Simulation summary

EAM (force field) gives WCu6Ni (P4/mmm) an average volume per atom of 12.0 A^3/atom. r2SCAN meta-GGA gives a Pt-for-Pd substitution (Pt$_{\mathrm{Pd}}$) in Pd$_{12}$V (Im-3) (4.17% Pt substitution) a lattice constant a of 7.339 Å, an average distance from the impurity site to the 11 nearest atoms of 2.735 Å and a change in cell volume per atom of 0.047 %. r2SCAN+rVV10 gives a Mn-for-Ni substitution (MnNi) in AlNiRuTi (F-43m) (site fraction 1/8) a DOS near E$_F$ (about ±0.4 eV) of 0.540 states/eV per atom. r2SCAN+D3(BJ)-ATM gives Ga$_2$Ge$_2$Y$_5$ (Cm) a DOS near E$_F$ (about ±0.4 eV) of 0.635 states/eV per atom and a mixing enthalpy with respect to C2/m Y$_5$Ga$_4$ and C2/m Y$_5$Ge$_4$ of -22.47 meV per atom. MACE-MPA-0 (machine-learned potential) predicts that Au substituting for Pd in BaLaPd2Ga2 (P-3m1) (1 in 8) has a substitutional energy of 0.14 eV. HSE06 hybrid DFT gives a Hf-for-Ta substitution (HfTa) in IrSiTa (Pnma) (25% Hf substitution) a DOS near E$_F$ (about ±0.4 eV) of 0.273 states/eV per atom. DFT (PBEsol) gives a Cd-for-Sc substitution (CdSc) in CsCl-type AuSc (site fraction 1/16) a DOS near E$_F$ (about ±0.4 eV) of 0.759 states/eV per atom. vdW-DF-cx predicts that a neutral missing Bi atom (VBi) in BiKSe$_2$ (R3m) (vs. pure elements, 28 atoms/cell) (remark: doubtful: it includes the strain energy of another functional's geometry) has an E$_{form}$ of 4.46 eV.